Computed values

With r²SCAN, we obtain for a Ga atom (bonded to 4 O at 1.81 to 1.88 Å) in amorphous Ga-Zn oxide (Ga:Zn = 1:1) (defect-free, quenched sample 3) (remark: such values missed their lab check; a learned potential made the glass) a quadrupole coupling C_Q of ⁷¹Ga of -6.7 MHz and a field-gradient asymmetry η of 0.62. Calculations on a Sn atom occupying a Zn lattice site neighboring an Ag atom occupying a Zn lattice site in B4 zinc oxide (charge +1, atom: O with 2 Zn at 1.94 Å, 1 Sn at 2.11 Å and 1 Ag at 2.28 Å, 2.1 Å from the defect) with r2SCAN ΔSCF (remark: such values missed their lab check) yield a core-level O 1s binding-energy shift (relative to the perfect crystal) of 0.20 eV, an initial-state part of the O 1s shift (relative to the perfect crystal) of 0.38 eV and a final-state (screening) part of the O 1s shift (relative to the perfect crystal) of -0.18 eV. Calculations on an In atom occupying a Ni lattice site in dinickel silicide (space group Pnma) (energetically preferred site among the inequivalent ones) with r²SCAN (remark: not checked against measurements) yield a solution energy (against bulk In and bulk Ni) of 3.02 eV. With r²SCAN, we obtain for a Zn atom (with a share of the trapped electrons; neighbours O at 1.99, 2.15 and 2.15 Å; nearest metal Zn at 2.42 Å; 1.63 Å from the defect) at an O vacancy (charge 0; the missing O was bonded to 1 Ga and 2 Zn; nearest metals Zn at 1.6 Å, Zn at 1.6 Å, Ga at 2.4 Å, Zn at 2.7 Å and Zn at 2.8 Å) in a-GaZnO (Ga:Zn = 1:5) (remark: not checked against measurements; a learned potential made the glass; with the core hole its sign may differ) an initial-state Zn 1s binding-energy shift (relative to its element's mean in the defect-free film) of 0.57 eV and an initial-state Zn 1s binding-energy shift (relative to the same atom without the defect) of 0.44 eV. Calculations on the reaction Si-N + HCl → Si-Cl + H-N of one molecule with one Si-N bond in amorphous Si4O5N2 (at one 1.71 Å bond picked as typical, with the attacked Si bonded to 1 O and 3 N, and the leaving N to 3 Si at angles of 113° and 119° to the bond, at the transition state) with r2SCAN+rVV10 (remark: a learned potential made the glass; the highest of 2 saddles; the attacked bond doesn't fully break) yield a Bader charge of the attacked Si of 3.13 e, a Bader charge of the leaving N of -2.16 e, a Bader charge of the molecule's Cl of -0.66 e and a Bader charge of the transferred H of 0.46 e. With rev-vdW-DF2, we obtain for the dissociation of adsorbed MoOCl4 into adsorbed MoOCl3 and Cl on Cl-precovered Mo(110) (8.0 Cl atoms per nm²) (1.12 nm² surface supercell) (remark: this method missed its lab check on clean surfaces' barriers; the layer rearranges into a higher form than its reference, and a lower one may exist; only an estimate, as no saddle converged) a reverse activation barrier from the separately adsorbed products of 0.65 eV. With PBEsol on rescaled r2SCAN geometries, we obtain for Br trapped at a vacancy of Ti in Ti2N (space group P42/mnm) (Br next to 4 N and 5 Ti) (remark: not checked against measurements) a binding energy of interstitial Br to the vacancy (positive if they attract, without zero-point energy) of 3.51 eV and a binding energy of interstitial Br to the vacancy (positive if they attract, with zero-point energy from r2SCAN) of 3.52 eV. With r2SCAN with half a core hole, we obtain for an O atom (neighbours Ga at 1.86 Å (which has 4 O), In at 2.06 Å (6 O), In at 2.09 Å (6 O)) in a-InGaO (In:Ga = 2:1) (pristine, quenched model 7, 1 eV broadening, energies calibrated against the measured ZnO peak) (remark: such values missed their lab check; a learned potential made the glass) an onset of the O K-edge absorption (where the cross-section reaches 0.25 Mb) of 531.70 eV, a centroid of the O K-edge absorption (over 528 to 548 eV) of 539.08 eV, a peak energy of the O K-edge absorption (1st of 2 peaks) of 533.4 eV and a peak energy of the O K-edge absorption (2nd of 2 peaks) of 538.7 eV. With LC-ωPBE-D3(BJ)/SMD//B3LYP-D4, we obtain for the wet-etch step cleaving the Ge-H bond of Ge(SiH3)3-H (SiGe cluster model) with HF2⁻ and NH4⁺ in water (explicit solvation by 3 extra waters, 1 molar etchant in preassociated form, direct channel, not via an adduct) (remark: this method missed its lab check; ωB97M-V's barriers for Ge and SiGe are far above those from measured etch rates) a Gibbs energy barrier at 25 °C (largest rise from the reactants or any minimum reached first) of 139.4 kJ/mol and a log10 of the Eyring rate per bond in s⁻¹ (25 °C, 1 mol/L of preassociated etchant) of -11.6. Calculations on the reaction O-Ta(NMe2)4* + H2O → O-Ta(NMe2)3(OH)* + HNMe2 (co-reactant's ligand exchange; following O-H* + Ta(NMe2)5 → O-Ta(NMe2)4* + HNMe2; the grafted Ta is bonded to one O and one OH of the surface) on hydroxylated monoclinic HfO2(-111), with 2.3 terminal OH and 2.3 bridging OH per nm² (1.31 nm² cell) with transition-state theory on ωB97M-V//r2SCAN+rVV10 (remark: r2SCAN+rVV10 missed its lab check on barriers; a barrierless path may exist; the barrier may be largely the molecule's release from another site) yield a log10 of the rate of crossing the barrier in s⁻¹ (from the gas at 1 Torr, per free site, 200 °C) of -0.6, a log10 of the rate of crossing the barrier in s⁻¹ (from the gas at 1 Torr, per free site, 300 °C) of -0.1, a log10 of the rate of crossing the barrier in s⁻¹ (from the gas at 1 Torr, per free site, 400 °C) of 0.2, a log10 of the rate constant of crossing the barrier in s⁻¹ (from the adsorbed state, 100 °C) of -3.4, a log10 of the rate constant of crossing the barrier in s⁻¹ (from the adsorbed state, 200 °C) of 0.2 and a log10 of the rate constant of crossing the barrier in s⁻¹ (from the adsorbed state, 300 °C) of 2.5. With r2SCAN+rVV10, we obtain for an uncharged 180° domain wall in a CuInP2S6-type monolayer of CuBiP2S6 (started between two rows of mobile ions, two walls per 4 cells) (remark: not checked against measurements; the wall may be at a saddle, and functionals differ widely) a wall energy (negative if stripes are preferred) of -2.48 meV/Å, a wall width (from the steepest gradient between rows) of 5.6 Å and a peak polar displacement between the walls as a share of the uniform layer's of 0.99. With LAK with a full core hole on r2SCAN geometries, we obtain for an O atom (neighbours Ga at 1.81 Å (which has 4 O), In at 2.14 Å (6 O), In at 2.21 Å (5 O); 3.12 Å from the defect) at an O vacancy (charge 0; the missing O was bonded to 1 In, 1 Ga and 2 Zn; nearest metals Ga at 1.7 Å, Zn at 2.0 Å, In at 2.4 Å, Zn at 2.5 Å and Ga at 3.2 Å) in amorphous In-Ga-Zn oxide (In:Ga:Zn = 3:2:1) (1 eV broadening, energy scale calibrated to ZnO's measured peak) (remark: such values missed their lab check; a learned potential made the glass) an onset of the O K-edge absorption (where the cross-section reaches 0.25 Mb) of 531.78 eV, a centroid of the O K-edge absorption (over 528 to 548 eV) of 538.20 eV, a peak energy of the O K-edge absorption (1st of 3 peaks) of 533.8 eV, a peak energy of the O K-edge absorption (2nd of 3 peaks) of 536.0 eV and a peak energy of the O K-edge absorption (3rd of 3 peaks) of 543.5 eV.